When AuGaO2 (space group #166) is calculated with r2SCAN, the bulk elastic modulus is 179 GPa. We ran r2SCAN on TiMo3N4 (space group #221) and found that its bulk elastic modulus is 280 GPa. When CuGa2AsS2 (space group I-4m2) is calculated with r2SCAN, the bulk elastic modulus is 80 GPa. When YZr2N (space group #65) is calculated with r2SCAN, the bulk elastic modulus is 100 GPa.